compound; symmetry; case; functional; remark; result
CsGaGe₂₈P₄; F4̄3m, #216; temperature: 300, bands: hse06, carriers: electrons, doping: 19; AMSET without the carriers' screening of phonons (r2SCAN's bands fitted to HSE06's, with spin-orbit coupling); -; "μ_n at 300 K from AMSET 872 cm²/Vs; AMSET electron mobility along the second-best axis at 300 K 872 cm²/Vs; relative contribution of polar optical phonons to electron scattering in the pure crystal at 300 K 96 %; 1/τ_POP (electrons, pure crystal, 300 K) 9.9 per ps; electron drift mobility μ computed using AMSET at a carrier density of 10¹⁹ cm⁻³ and 300 K 454 cm²/Vs; σ (AMSET, n_e = 10¹⁹ cm⁻³, T = 300 K) 727 S/cm"
Al2GeV2O10; Cmcm; -; r2SCAN+U; -; "G-modulus 74 GPa; E 184 GPa"
Li₂ZnIn₄Se₄S₂; P3̄m1, #164; -; r2SCAN with independent particles and HSE06's gap, at long wavelengths; -; "long-wavelength birefringence in the independent-particle approximation 0.100; long-wavelength refractive index (IPA) 2.57"
Hf2Nb5Tc; Pmm2; -; DFT (r2SCAN); -; bulk elastic modulus 164 GPa
K₂LiCoH₆; P3̄m1, #164; -; DFT (r2SCAN); -; band gap temperature coefficient near 300 K at fixed lattice (r2SCAN phonons) -0.916 meV/K
BaTa₂Se₄; Pbcm, #57; -; hybrid DFT (HSE06); -; atomic volume 25 A^3/atom
ZnBe₂O₃; I4̄m2, #119; temperature: 300; Boltzmann equation in the hybrid HSE06; -; "mean phonon thermal conductivity at 300 K from Boltzmann transport with the HSE06 hybrid functional 47.32 W/m-K; lattice thermal conductivity along the least conductive direction at 300 K (BTE, HSE06) 26.92 W/m-K; max-to-min anisotropy ratio of the phonon thermal conductivity at 300 K from HSE06 BTE calculations 2.14; average phonon broadening relative to mode frequency at 300 K from the BTE with the HSE06 hybrid functional 0.61 %; off-diagonal share of the lattice thermal conductivity at 300 K in an HSE06 BTE calculation 0.42 %"
TiNb6Al; R-3m; -; r2SCAN with the coupling to phonons; -; γ (r2SCAN) 43.01 mJ/(mol K²)
Tl₂Mg₈Te₉; Pm3̄m, #221; -; r2SCAN+rVV10; -; net magnetization 0.0 μB/atom
Zn4In2Te5; I41/amd; (101) surface; r2SCAN+rVV10; -; surface energy per unit area 0.4 J/m²
tetragonal perovskite PbVO₃; -; -; r2SCAN+U; -; formation energy per atom -2.1 eV/atom
La3Sc2Ga3O12; Ia-3d; temperature: 300; DFT (r2SCAN); -; 4ph scattering rate Γ_4ph normalised by the total rate for heat-carrying modes at 300 K (BTE with r2SCAN force constants) 2.5 %
Nb₃C₄; Pm3̄m, #221; -; DFT (r2SCAN); -; net magnetization 0.0 μB/atom
Ti₂MoC₂N; P3̄m1, #164; -; DFT (r2SCAN); -; net magnetization 0.0 μB/atom
PdPtSe₂; P4₂/m, #84; -; hybrid DFT (HSE06); -; net magnetization 0.0 μB/atom
lithium calcium phosphate; P31c, #159; -; DFT (r2SCAN); -; "electronic contribution to the dielectric constant 2.67; lowest zone-center optical phonon frequency 41 cm^-1; frequency of the highest optical mode at the Γ point (LO–TO splitting included) 1143 cm^-1; mean infrared-active phonon frequency 59 cm^-1"
Ir₃Si₂; P3̄m1, #164; -; DFT (r2SCAN); -; atomic volume 14 A^3/atom
Tb₁₁CdAuGe₈Si₃O₄₂; P3̄m1, #164; element: Ge; r2SCAN, harmonic; -; RMS displacement of Ge along one axis at 298 K (r2SCAN) 0.051 Å
CsFeAl₂F₉(131); C2/c, #15; -; DFT (r2SCAN); may be polar; surface energy per unit area 0.8 J/m²
AgCuF₄; P1̄, #2; -; r2SCAN+U; -; ρ_calc 5.19 g/cc
BeSiP₂; Pmc2₁, #26; -; DFT (r2SCAN); -; formation energy per atom -0.4 eV/atom
NaBiSe₂; P4₁2₁2, #92; carriers: electrons; hybrid DFT (HSE06); -; "m_e* (HSE06, lightest direction) 0.18 m0; HSE06 conduction-band effective mass in the heavy-mass direction 13.08 m0; n-type DOS effective mass m_d* at the HSE06 level 0.94 m0; assured electron density-of-states effective mass (HSE06) 0.94 m0; n-type Fermi surface complexity factor N_v*K* from HSE06 6.5; assured Fermi surface complexity factor for electrons from HSE06 6.5"
Nb₈MoC₉; I4/mmm, #139; -; DFT (r2SCAN); -; atomic volume 11 A^3/atom
CuAsTeSe; P2₁/c, #14; temperature: 600, bands: hse06, carriers: holes, doping: 19; AMSET without the carriers' screening of phonons (r2SCAN's bands fitted to HSE06's, with spin-orbit coupling); -; "Fröhlich scattering fraction for holes in the impurity-free crystal at 600 K 76 %; intrinsic hole–polar-phonon scattering rate at 600 K 27.3 per ps; S (AMSET, p = 10¹⁹ cm⁻³, T = 600 K) 311 μV K⁻¹"